## clean Ru(0001), reaction HfCl4 → HfCl3* + Cl* at a full inhibitor layer of iodoethane (bound by EtI → C2H4* + I* + ½ H2; 2.5 per nm²), less one molecule per cell,, 10 Pa gas pressure, 1.57 nm² cell
transition-state theory on r²SCAN+rVV10 results
remark: not checked against measurements; from a constrained structure, not a true saddle; the product can fall back, so it assumes a further step that takes 1 s; with estimated vibrations
base-10 logarithm of the per-site net rate in s⁻¹ at 150 °C, assuming no competing reactions: -0.7
base-10 logarithm of the per-site net rate in s⁻¹ at 250 °C, assuming no competing reactions: -0.5
base-10 logarithm of the per-site net rate in s⁻¹ at 350 °C, assuming no competing reactions: -0.3

## GaAs, substitutional Pt impurity at the Ga site (Pt(Ga)), charge state -1, free-carrier scattering neglected
r²SCAN + T-matrix and Boltzmann transport results
remark: this method missed its lab check on dopants that give free carriers; the defect's scattering is probably a little low; rough, as its electronic state depends on the k-points; sensitive to a small gap between the defect's levels
300 K lattice thermal conductivity at a defect density of 1E17 cm-3: 42.4 W/(m·K)
κ_L at room temperature with 1 × 10¹⁸ defects/cm³: 41.1 W/(m·K)
phonon thermal conductivity at room temperature and a defect density of 1 × 10¹⁹ cm⁻³: 33.7 W/(m·K)
lattice thermal conductivity at room temperature for a defect concentration of 1 × 10²⁰ cm⁻³: 18.4 W/(m·K)
κ_L at room temperature with 1 × 10²¹ defects/cm³: 6.75 W/(m·K)

## gaseous Ru(C2H4)(CO)3, name: tricarbonyl(ethylene)ruthenium
ωB97X-D3(BJ) results
Hirshfeld partial charge on ruthenium: 0.23 e
Hirshfeld fragment charge q(C2H4): -0.02 e
algebraically smallest Hirshfeld charge of an individual carbon monoxide ligand: -0.08 e
most positive stockholder (Hirshfeld) charge on a single carbon monoxide ligand: -0.05 e

## CHCHCCCHCH on the Si-terminated IrSi(011) surface (axes b < a < c)
RPBE//rev-vdW-DF2 results
remark: the same calculation in rev-vdW-DF2 missed its lab check
E_form using CH4 gas and H2 gas as references: 8.63 eV

## pseudomorphic Rh on bare TaC(100)
r²SCAN+rVV10 results
remark: this method missed its lab check on wetting
ΔE per atom for adding monolayer 1 from unstrained bulk metal (< 0 for wetting): 0.50 eV
incremental formation energy per atom of layer 2 vs. unstrained bulk metal: 0.54 eV
incremental formation energy per atom of layer 3 vs. unstrained bulk metal: -0.05 eV
energy per unit area to cover the bare substrate with one monolayer taken from the bulk metal: 0.81 J m⁻²
E_b(1 ML) = (E_slab + N E_atom − E_ML/slab)/N: 5.29 eV

## monoclinic InGaZnO4 in P2/m, No. 10, O–H complex (O(i)–H(i)), row-ordered Ga/Zn, charge state -1
r2SCAN meta-GGA results
remark: such values missed their lab check, which had only other elements
Zn 2p core-electron binding energy shift ΔCEBE referenced to defect-free bulk (initial-state model, mean of 2 atoms at a distance of 2.1 Å from the defect centre): -0.57 eV
Ga 2p binding energy shift relative to defect-free bulk in the initial-state approximation (single atom 2.1 Å from the defect centre): -0.70 eV
In 3d core-electron binding energy shift ΔCEBE referenced to defect-free bulk (initial-state model, mean of 3 atoms at a distance of 3.0 Å from the defect centre): -0.11 eV

## the gas-phase ion-pair formation e⁻ + AlH3(NCMe) → AlH2(NCMe)⁺ + H⁻ + e⁻, NCMe: acetonitrile
CCSD(T)//ωB97X-D3(BJ) results
remark: not checked against measurements
thermochemical threshold at 0 K: 8.15 eV

## aqueous conversion of [Cr(HO2)2(OH)(H2O)3] (octahedral, quartet, ligand bound by 2 O, protonated at O ×2) to [Cr(HO2)(O2)(H2O)3] (octahedral, quartet, ligand bound by 3 O, protonated at O), balanced by liquid water; ligand, in any protonation state: peroxide
r²SCAN-D4/SMD//B3LYP-D4 with no outer waters results
remark: not checked against measurements
standard-state Gibbs free energy change (25 °C): 11.3 kJ mol⁻¹

## alpha-Al2O3, H–Ge complex (H(i)–Ge(Al)), charge +1, spin 1/2, about C1 symmetry, nucleus: Ge with 5 O at 1.82 to 2.14 Å, part of the defect and with the most spin
HSE06 hybrid DFT results
remark: this charge is never the stable one; the isotropic part lacks core polarization
a_iso(⁷³Ge): -1413 MHz
anisotropic ⁷³Ge hyperfine coupling constant b (A∥ = a + 2b): -7.65 MHz

## gas-phase dissociative electron attachment e⁻ + InMe(nPr) → In(nPr) + CH3⁻
B2GP-PLYP-D3(BJ)//ωB97X-D3(BJ) results
remark: not checked against measurements
thermochemical threshold at 0 K: 1.10 eV

## antiparallel bilayer of WSi2N4 on MoSi2N4 midway between AbBcBbA BaAcAaB and AbBcBbA CbBaBbC stacking, stacking sequence read from the bottom up, capital letters denote anions, lattice-matched by strain
r²SCAN+rVV10 results
remark: not checked against measurements
energy relative to AbBcBbA BaAcAaB stacking: 33.40 meV per unit cell
d_int (distance between the layers' facing atomic planes): 3.083 angstrom
dipole potential step (upper vacuum relative to lower vacuum): 0.7 mV

## amorphous HfO2 with 6.7 OH per nm², surface O atom (bonded to H and Hf, and to Hf of the adsorbate; level with the adsorbate-free surface's top heavy atom; one of 2 alike) beside reacted Hf(NMe2)4 (turned into C8H25HfN4 (with H from the slab, on Hf and O)), coverage 0.84 per nm²
PBEsol ΔSCF on r²SCAN+rVV10 geometries results
remark: its lab check passed, but had no case like this; one small patch, and a learned potential made the glass; other products may be lower
O 1s binding energy (referenced to the vacuum level of the adsorbate-free surface, calibrated to one measured line): 536.26 eV
O 1s chemical shift referenced to the substrate's own O 1s line: 1.74 eV

## AlMe2Cl adsorbed on fluorinated MgO(111), with 13.1 bridging F per nm², coverage 1.09 × 10¹⁴ cm⁻², molecular state
ωB97M-V//r²SCAN+rVV10 results
remark: not checked against measurements
adsorption energy relative to ½ [AlMe2Cl]2: 0.19 eV

## MoO2(NH)Br2* on the Mo/N-terminated β-Mo2N(001) surface
rev-vdW-DF2 results
remark: some starts fell apart, so it may be short-lived
N–H bond length in the adsorbate: 1.02 angstrom
Mo–O bond length in the adsorbate: 1.89 angstrom

## cubic Ni2Zn11 in I-43m, No. 217
r²SCAN+rVV10//rev-vdW-DF2 results
remark: not checked against measurements
Gibbs formation energy at 200 °C, harmonic phonons: -0.155 eV atom⁻¹
Gibbs formation energy at 300 °C, harmonic phonons: -0.152 eV atom⁻¹
Gibbs formation energy at 400 °C, harmonic phonons: -0.149 eV atom⁻¹

## InAs (space group F-43m) doped with 6.6×10²⁰ cm⁻³ Si occupying 3.7% of the As sublattice, periodic dopant array, charge state q = 0, cell fixed to the undoped r2SCAN+rVV10 lattice, no SOC
TASK on r²SCAN geometries results
remark: not checked against measurements
doping-induced valence band edge shift (aligned at the host cores): 0.127 eV
unfolded weight at the valence band edge E_v: 92 %
Si contribution to the valence band maximum: 5.5 %
shift of the conduction band minimum on doping, referenced to the host atomic cores: 0.112 eV
CBM spectral weight: 97 %
Si share of the CB edge: 1.2 %

## amorphous In-Ga-Zn-O (In:Ga:Zn = 3:2:1), In atom (bonded to 5 O at 2.06 to 2.34 Å), pristine, quenched model 2
r2SCAN meta-GGA results
remark: such values missed their lab check, which had only other elements; a learned potential made the glass
nuclear quadrupole interaction constant C_Q(¹¹⁵In): -214 MHz
η_Q: 0.44

## single carbon atom on the (111) face of silver
RPBE results
remark: the same calculation in r2SCAN+rVV10 missed its lab check on barriers
adatom migration barrier for hopping in the most favorable direction: 0.142 eV

## 5-layer stack of MoS2 in AbA BcB CbC AcA CaC stacking, anion positions in capital letters, lowest atomic plane first
DFT-LDA results
remark: not checked against measurements
site-averaged electrostatic potential difference φ_2 − φ_1 (layers indexed bottom to top): -68.6 mV
site-averaged electrostatic potential difference φ_3 − φ_2 (layers indexed bottom to top): -0.2 mV
site-averaged electrostatic potential difference φ_4 − φ_3 (layers indexed bottom to top): 80.9 mV
site-averaged electrostatic potential difference φ_5 − φ_4 (layers indexed bottom to top): -13.5 mV

## cubic AlP in F-43m, No. 216, Cd on Al's site at the intrinsic stacking fault on (111), charge state -1
HSE06 on r²SCAN geometries (VASP) results
remark: not checked against measurements; uncertain by about 0.005 eV from the potential step across the fault
dopant segregation energy at the site closest to the fault plane, taken from the side of the polar fault with the lower dopant energy, negative values meaning segregation is favored: 0.003 eV
dopant segregation energy at the most favorable site near the fault, taken from the side of the polar fault with the lower dopant energy, negative values meaning segregation is favored: -0.021 eV

## gaseous Cu(OH)(dmap)⁻, singlet, rearranged, anion of: (1-dimethylamino-2-propoxo)(hydroxo)copper
ωB97X-D3(BJ) results
zero point energy (ZPE): 4.989 eV

## an adlayer of atomic I on Al-terminated Al3Ta(110), 1.4 nm² cell
RPBE//rev-vdW-DF2 results
remark: not checked against measurements; at best metastable in rev-vdW-DF2; may be far too high, as forms that rebuild the surface were set aside
average formation energy per adsorbed species at 7.9 per square nanometre, relative to I2 in the gas phase: -0.67 eV

## near-interfacial V_O defect with one F atom added, a-Al2O3 on a-InGaZnO4, 2.5 Å into the a-InGaZnO4 from interface 2
r2SCAN meta-GGA results
remark: one site in one model; shallow levels aren't counted
only stable charge state within the gap of amorphous InGaZnO4: 1 e

## indium gallium oxide (amorphous, 1 In per 1 Ga), O atom (bonded to 2 In and 1 Ga; to 2 In and 2 Ga without the defect; 2.55 Å from the defect) at an O vacancy (charge 0; the missing O was bonded to 2 In and 1 Ga; nearest metals Ga at 1.5 Å, In at 1.7 Å, In at 2.7 Å, Ga at 3.1 Å and Ga at 3.2 Å)
r2SCAN meta-GGA results
remark: not checked against measurements; a learned potential made the glass; with the core hole its sign may differ
initial-state O 1s core-level binding energy shift relative to the O average in the defect-free film: -0.45 eV
defect-induced initial-state shift in the O 1s binding energy of the same atom: -0.27 eV